Computed values

| Formula | Space group | Method | Result |
|---|---|---|---|
| Heusler PbPd2Sc | - | r2SCAN | avg. Bader charge (Sc) 1.62 e; avg. Bader charge (Pd) -0.82 e; avg. Bader charge (Pb) 0.01 e |
| orthorhombic lanthanum nickel gallium silicide (La2NiGaSi2) | Imm2, No. 44 | r2SCAN | avg. Bader charge (La) 1.48 e; avg. Bader charge (Ni) -0.67 e; avg. Bader charge (Ga) -0.57 e; avg. Bader charge (Si) -0.87 e |
| CaY2 | I4/mmm | r2SCAN | avg. Bader charge (Ca) 1.03 e; avg. Bader charge (Y) -0.29 e |
| Ba4Bi3FeO12 | Im-3m | r²SCAN+U | avg. Bader charge (Ba) 1.60 e; avg. Bader charge (Bi) 2.34 e; avg. Bader charge (Fe) 1.91 e; avg. Bader charge (O) -1.28 e |
| tetragonal intermetallic CuAu6Sn | P4/mmm, No. 123 | r2SCAN | avg. Bader charge (Cu) 0.42 e; avg. Bader charge (Au) -0.21 e; avg. Bader charge (Sn) 0.82 e |
| hexagonal vanadium zinc aluminum nitride (V4ZnAlN2) | P-6m2, No. 187 | r2SCAN | avg. Bader charge (V) 1.04 e; avg. Bader charge (Zn) -0.54 e; avg. Bader charge (Al) -0.17 e; avg. Bader charge (N) -1.72 e |
| Mn3ZnCN | P-3m1 | r2SCAN | avg. Bader charge (Mn) 1.05 e; avg. Bader charge (Zn) -0.26 e; avg. Bader charge (C) -1.36 e; avg. Bader charge (N) -1.54 e |
| orthorhombic intermetallic MgRuIn | Cmcm, No. 63 | r2SCAN | avg. Bader charge (Mg) 1.56 e; avg. Bader charge (Ru) -1.43 e; avg. Bader charge (In) -0.13 e |